DFT results

Compound	Space group	Functional	Result
cubic ordered V3Ga0.5Al0.5	Pm-3	DFT-r2SCAN	abs(CQ) for Ga 3.15 MHz; frequency of the uppermost Ga NQR line 1.58 MHz; Vzz(Al) 0.46 ×10²¹ V/m²; aluminum electric field gradient (EFG) asymmetry parameter 0.00; abs(CQ) for Al 1.62 MHz; frequency of the uppermost Al NQR line 0.487 MHz
trigonal KBiHgBr6	P312	r²SCAN+rVV10	abs(CQ) for Bi 3.95 MHz; frequency of the uppermost Bi NQR line 0.659 MHz; Vzz(Br) -21.6 ×10²¹ V/m²; bromine electric field gradient (EFG) asymmetry parameter 0.47; abs(CQ) for Br 161 MHz; frequency of the uppermost Br NQR line 83.5 MHz